First-principles data

Q: What does HSE06+BSE give for V$_{2}$Mg$_{2}$SrO$_{8}$ (R3m, No. 160)?
A: The binding energy of the first direct exciton is 1.687 eV, the lowest bright exciton energy is 3.117 eV and the index of refraction at 589 nm (excitons included) is 2.079.

Task: estimate the DFT-PBEsol result for CaZn2O3 (P3m1).
Answer: formation energy per atom -1.87 eV atom⁻¹